First-principles data

r2SCAN+rVV10 run on monoclinic C₁₈H₁₅IO [P2₁] finished: 5p orbital population per I atom (occupied states) = 5.0, occupied I 5p band center relative to the valence band maximum = -0.98 eV
DFT (r2SCAN) run on orthorhombic V₂Ru₃Ge [Cmmm] finished: 4p orbital population per Ge atom (occupied states) = 2.8, occupied Ge 4p band center relative to the Fermi level = -5.06 eV
r2SCAN+rVV10 run on cubic Pu₃Sb [Pm3̄m] finished: 5p orbital population per Sb atom (occupied states) = 3.1, occupied Sb 5p band center relative to the Fermi level = -3.35 eV
DFT (r2SCAN) run on tetragonal ScZr₂As₂ [P4/mbm] finished: 3d orbital population per Sc atom (occupied states) = 1.9, occupied Sc 3d band center relative to the Fermi level = -1.63 eV, 4d orbital population per Zr atom (occupied states) = 3.2, occupied Zr 4d band center relative to the Fermi level = -2.30 eV, 4s orbital population per As atom (occupied states) = 1.5, occupied As 4s band center relative to the Fermi level = -11.77 eV
DFT (r2SCAN) run on CsNa(SH)2 [I4/m] finished: 5p orbital population per Cs atom (occupied states) = 6.0, occupied Cs 5p band center relative to the valence band maximum = -7.32 eV, 1s orbital population per H atom (occupied states) = 0.8, occupied H 1s band center relative to the valence band maximum = -6.82 eV, 3p orbital population per S atom (occupied states) = 5.0, occupied S 3p band center relative to the valence band maximum = -1.20 eV
DFT (r2SCAN) run on monoclinic TiSnF₆ [C2/c] finished: 2p orbital population per F atom (occupied states) = 5.5, occupied F 2p band center relative to the valence band maximum = -3.66 eV
DFT (r2SCAN) run on trigonal La₂Pd₃PtAl₂ [P3m1] finished: 5d orbital population per La atom (occupied states) = 2.0, occupied La 5d band center relative to the Fermi level = -2.63 eV, 4f orbital population per La atom (occupied states) = 0.2, occupied La 4f band center relative to the Fermi level = -2.38 eV, 4d orbital population per Pd atom (occupied states) = 9.3, occupied Pd 4d band center relative to the Fermi level = -3.48 eV
r2SCAN+U run on monoclinic YbNiO₃ [P2₁/c] finished: 5d orbital population per Yb atom (occupied states) = 1.1, occupied Yb 5d band center relative to the valence band maximum = -3.74 eV, 4f orbital population per Yb atom (occupied states) = 13, occupied Yb 4f band center relative to the valence band maximum = -1.75 eV, 3d orbital population per Ni atom (occupied states) = 8.1, occupied Ni 3d band center relative to the valence band maximum = -3.69 eV
DFT (r2SCAN) run on trigonal Fr₃Y(AsO₄)₂ [P3̄m1] finished: 2p orbital population per O atom (occupied states) = 5.0, occupied O 2p band center relative to the valence band maximum = -1.69 eV
DFT (r2SCAN) run on monoclinic VPd₈Al₂ [C2/m] finished: 3d orbital population per V atom (occupied states) = 3.6, occupied V 3d band center relative to the Fermi level = -1.88 eV, 4d orbital population per Pd atom (occupied states) = 9.3, occupied Pd 4d band center relative to the Fermi level = -3.06 eV, 3p orbital population per Al atom (occupied states) = 2.0, occupied Al 3p band center relative to the Fermi level = -3.97 eV
DFT (r2SCAN) run on tetragonal Sc₂RuAl₄Ge₂ [I4/mmm] finished: 3d orbital population per Sc atom (occupied states) = 1.9, occupied Sc 3d band center relative to the Fermi level = -2.13 eV, 4d orbital population per Ru atom (occupied states) = 7.8, occupied Ru 4d band center relative to the Fermi level = -2.87 eV, 3p orbital population per Al atom (occupied states) = 2.0, occupied Al 3p band center relative to the Fermi level = -4.09 eV
DFT (r2SCAN) run on HfZrRh2Sb2 [Pm] finished: 5d orbital population per Hf atom (occupied states) = 2.9, occupied Hf 5d band center relative to the valence band maximum = -2.37 eV, 4d orbital population per Zr atom (occupied states) = 3.0, occupied Zr 4d band center relative to the valence band maximum = -2.22 eV, 4d orbital population per Rh atom (occupied states) = 8.4, occupied Rh 4d band center relative to the valence band maximum = -2.84 eV
r2SCAN+rVV10 run on C30H26Co3O16 [P-1] finished: 3d orbital population per Co atom (occupied states) = 7.2, occupied Co 3d band center relative to the valence band maximum = -1.88 eV, 1s orbital population per H atom (occupied states) = 0.5, occupied H 1s band center relative to the valence band maximum = -7.36 eV, 2p orbital population per C atom (occupied states) = 2.5, occupied C 2p band center relative to the valence band maximum = -5.98 eV
DFT (r2SCAN) run on Ni2Pt5Ge [Pbam] finished: 3d orbital population per Ni atom (occupied states) = 8.7, occupied Ni 3d band center relative to the Fermi level = -2.22 eV, 5d orbital population per Pt atom (occupied states) = 9.0, occupied Pt 5d band center relative to the Fermi level = -3.65 eV, 4s orbital population per Ge atom (occupied states) = 1.4, occupied Ge 4s band center relative to the Fermi level = -10.19 eV
r2SCAN+rVV10 run on orthorhombic PuI₃ [Cmcm] finished: 6d orbital population per Pu atom (occupied states) = 2.1, 5f orbital population per Pu atom (occupied states) = 5.3, occupied Pu 5f band center relative to the valence band maximum = -0.95 eV, 5p orbital population per I atom (occupied states) = 5.1, occupied I 5p band center relative to the valence band maximum = -2.31 eV
r2SCAN+U run on Cu2CoCl4 [I-42m] finished: 3d orbital population per Cu atom (occupied states) = 9.8, occupied Cu 3d band center relative to the valence band maximum = -0.75 eV, 3d orbital population per Co atom (occupied states) = 7.3, occupied Co 3d band center relative to the valence band maximum = -4.59 eV, 3p orbital population per Cl atom (occupied states) = 5.6, occupied Cl 3p band center relative to the valence band maximum = -4.61 eV
r2SCAN+rVV10 run on orthorhombic CsMgScTe₃ [Cmcm] finished: 5p orbital population per Te atom (occupied states) = 5.0, occupied Te 5p band center relative to the valence band maximum = -1.85 eV
r2SCAN+rVV10 run on triclinic C₈H₁₅N₃O₂S [P1̄] finished: 2p orbital population per C atom (occupied states) = 2.7, occupied C 2p band center relative to the valence band maximum = -5.51 eV, 1s orbital population per H atom (occupied states) = 0.6, occupied H 1s band center relative to the valence band maximum = -6.10 eV, 2p orbital population per O atom (occupied states) = 4.7, occupied O 2p band center relative to the valence band maximum = -3.55 eV
DFT (r2SCAN) run on orthorhombic Ti₃Zn [Pmmn] finished: 3d orbital population per Ti atom (occupied states) = 3.1, occupied Ti 3d band center relative to the Fermi level = -1.13 eV, 3d orbital population per Zn atom (occupied states) = 9.9, occupied Zn 3d band center relative to the Fermi level = -6.97 eV
DFT (r2SCAN) run on tetragonal ordered ScZrSb₀.₅As₀.₅ [I4mm] finished: 5p orbital population per Sb atom (occupied states) = 3.9, occupied Sb 5p band center relative to the Fermi level = -3.49 eV, 4s orbital population per As atom (occupied states) = 1.6, occupied As 4s band center relative to the Fermi level = -11.58 eV, 4p orbital population per As atom (occupied states) = 4.0, occupied As 4p band center relative to the Fermi level = -3.66 eV
DFT (r2SCAN) run on tetragonal BaPdCuSb₂ [P4/nmm] finished: 5s orbital population per Sb atom (occupied states) = 1.7, occupied Sb 5s band center relative to the Fermi level = -9.39 eV, 5p orbital population per Sb atom (occupied states) = 3.9, occupied Sb 5p band center relative to the Fermi level = -2.92 eV
DFT (r2SCAN) run on orthorhombic Ni₂AuSn [Pmmn] finished: 5p orbital population per Sn atom (occupied states) = 3.1, occupied Sn 5p band center relative to the Fermi level = -4.41 eV
DFT (r2SCAN) run on hexagonal Sc₃Pd₂AuIn₃ [P6̄2m] finished: 5s orbital population per In atom (occupied states) = 1.2, occupied In 5s band center relative to the Fermi level = -5.95 eV, 5p orbital population per In atom (occupied states) = 2.5, occupied In 5p band center relative to the Fermi level = -2.66 eV
r2SCAN+rVV10 run on tetragonal Rb₂NbBr₆ [I4/mmm] finished: 4p orbital population per Rb atom (occupied states) = 6.0, occupied Rb 4p band center relative to the valence band maximum = -10.90 eV, 4d orbital population per Nb atom (occupied states) = 3.7, 4p orbital population per Br atom (occupied states) = 5.4, occupied Br 4p band center relative to the valence band maximum = -3.08 eV
r2SCAN+rVV10 run on CsLi2Br3 [Immm] finished: 5p orbital population per Cs atom (occupied states) = 6.0, occupied Cs 5p band center relative to the valence band maximum = -6.68 eV, 4p orbital population per Br atom (occupied states) = 5.8, occupied Br 4p band center relative to the valence band maximum = -1.25 eV
DFT (r2SCAN) run on cubic MnAl₂ [Fd3̄m] finished: 3d orbital population per Mn atom (occupied states) = 5.9, occupied Mn 3d band center relative to the Fermi level = -2.54 eV, 3p orbital population per Al atom (occupied states) = 2.2, occupied Al 3p band center relative to the Fermi level = -4.05 eV
DFT (r2SCAN) run on Rh5GaAl4 [P4/mmm] finished: 3p orbital population per Al atom (occupied states) = 2.0, occupied Al 3p band center relative to the Fermi level = -4.90 eV
r2SCAN+rVV10 run on monoclinic K₂AuAsS₄ [P2₁/m] finished: 3p orbital population per K atom (occupied states) = 6.0, occupied K 3p band center relative to the valence band maximum = -13.15 eV, 5d orbital population per Au atom (occupied states) = 9.6, occupied Au 5d band center relative to the valence band maximum = -3.17 eV, 4s orbital population per As atom (occupied states) = 1.4, occupied As 4s band center relative to the valence band maximum = -13.14 eV
DFT (r2SCAN) run on tetragonal Ni₁₂GeSb₃ [P4/mmm] finished: 3d orbital population per Ni atom (occupied states) = 8.9, occupied Ni 3d band center relative to the Fermi level = -2.11 eV, 4s orbital population per Ge atom (occupied states) = 1.5, occupied Ge 4s band center relative to the Fermi level = -9.98 eV, 4p orbital population per Ge atom (occupied states) = 3.1, occupied Ge 4p band center relative to the Fermi level = -5.01 eV
r2SCAN+rVV10 run on hexagonal ordered NbSe₁.₅S₀.₅ [P6̄m2] finished: 4d orbital population per Nb atom (occupied states) = 4.0, 4p orbital population per Se atom (occupied states) = 4.3, occupied Se 4p band center relative to the Fermi level = -2.93 eV, 3p orbital population per S atom (occupied states) = 4.4, occupied S 3p band center relative to the Fermi level = -3.20 eV
DFT (r2SCAN) run on tetragonal Ni₉Zn₂Ge [P4/mmm] finished: 4p orbital population per Ge atom (occupied states) = 3.1, occupied Ge 4p band center relative to the Fermi level = -4.97 eV
DFT (r2SCAN) run on trigonal TiNb₃Al₂C₂ [P3m1] finished: 3d orbital population per Ti atom (occupied states) = 2.8, occupied Ti 3d band center relative to the Fermi level = -2.46 eV, 4d orbital population per Nb atom (occupied states) = 4.1, occupied Nb 4d band center relative to the Fermi level = -3.11 eV, 3p orbital population per Al atom (occupied states) = 2.2, occupied Al 3p band center relative to the Fermi level = -2.90 eV